An O atom (bonded to 1 In, 1 Ga and 1 Zn at 1.92 to 2.08 Å) in amorphous multicomponent oxide with In, Ga and Zn cations in a mole ratio of 2:1:1 (pristine, quenched model 3) was studied in r2SCAN with semicore states (remark: such values missed their lab check; a learned potential made the glass), where its ¹⁷O QCC (C_Q) equals 4.43 MHz.
An O atom (bonded to 2 In, 1 Ga and 1 Zn; 2.85 Å from the defect) (the lower in coupling of 2 such) at an O vacancy holding one H (charge -1; as H on metal; the missing O was bonded to 3 In; nearest metals In at 1.8 Å, In at 1.9 Å, In at 2.1 Å, Ga at 3.5 Å and In at 3.7 Å) in amorphous In-Ga-Zn oxide (In:Ga:Zn = 3:1:1) was studied in r2SCAN meta-GGA (remark: such values missed their lab check; a learned potential made the glass; it may ionize in a larger cell; metals trap two of the electrons, and in HSE06 such forms are almost never as stable as charge +1), where its ¹⁷O QCC (C_Q) equals -2.19 MHz and its electric field gradient asymmetry parameter equals 0.87.
An O atom (bonded to 4 In; 2.87 Å from the defect) at an O vacancy (charge +2; the missing O was bonded to 3 In and 1 Zn; nearest metals Zn at 2.1 Å, In at 2.4 Å, In at 2.7 Å, In at 2.8 Å and Ga at 3.2 Å) in amorphous multicomponent oxide with In, Ga and Zn cations in a mole ratio of 4:1:1 was studied in r2SCAN meta-GGA (remark: such values missed their lab check; a learned potential made the glass; includes a lasting rearrangement of the glass), where its ¹⁷O QCC (C_Q) equals -2.90 MHz and its electric field gradient asymmetry parameter equals 0.80.
An O atom (bonded to 1 In, 1 Ga and 1 Zn; 3.86 Å from the defect) at interstitial H (charge +1; as a hydroxyl; nearest metals Ga at 2.5 Å, Ga at 2.6 Å, Zn at 2.6 Å, In at 2.7 Å and Ga at 2.9 Å) in amorphous InGaZnO4 of low density (5.24 g/cm³) was studied in HSE06 on r2SCAN geometries (remark: such values missed their lab check; a learned potential made the glass), where its ¹⁷O QCC (C_Q) equals 4.18 MHz.
Within HSE06 on r2SCAN geometries, an O atom (bonded to 3 Zn at 1.85 to 1.93 Å) in amorphous In-Ga-Zn oxide (In:Ga:Zn = 2:2:1) (defect-free, quenched sample 3) (remark: such values missed their lab check; a learned potential made the glass) is found to have a ¹⁷O QCC (C_Q) of -4.82 MHz.
Within LAK on r2SCAN geometries, an O atom (bonded to 2 In and 1 Ga; 2.47 Å from the defect) at interstitial H (charge -1; as H on metal; nearest metals Ga at 1.8 Å, In at 2.0 Å, In at 2.7 Å, In at 3.1 Å and In at 3.4 Å) in amorphous In-Ga oxide (In:Ga = 1:1) (remark: such values missed their lab check; a learned potential made the glass; usually not the lowest form at this charge; includes a lasting rearrangement of the glass) is found to have a ¹⁷O QCC (C_Q) of 4.42 MHz.
Within r2SCAN meta-GGA, an O atom (bonded to 1 Ga and 3 Zn; 3.73 Å from the defect) at an O vacancy (charge +2; the missing O was bonded to 2 In, 1 Ga and 1 Zn; nearest metals Ga at 2.0 Å, In at 2.1 Å, In at 2.5 Å, Zn at 2.6 Å and Zn at 3.2 Å) in amorphous In-Ga-Zn oxide (In:Ga:Zn = 4:2:3) (remark: such values missed their lab check; a learned potential made the glass) is found to have a ¹⁷O QCC (C_Q) of 3.48 MHz and an electric field gradient asymmetry parameter of 0.77.
An O atom (bonded to 1 In, 1 Ga and 1 Zn; 2.52 Å from the defect) at an O vacancy holding one H (charge -1; as H on metal; the missing O was bonded to 1 In, 1 Ga and 2 Zn; nearest metals Ga at 1.5 Å, Zn at 1.9 Å, Zn at 2.6 Å, In at 2.7 Å and Ga at 3.6 Å) in amorphous In-Ga-Zn oxide (In:Ga:Zn = 1:3:2) was studied in r2SCAN meta-GGA (remark: such values missed their lab check; a learned potential made the glass; it may ionize in a larger cell; metals trap two of the electrons, and in HSE06 such forms are almost never as stable as charge +1), where its ¹⁷O QCC (C_Q) equals 5.47 MHz and its electric field gradient asymmetry parameter equals 0.27.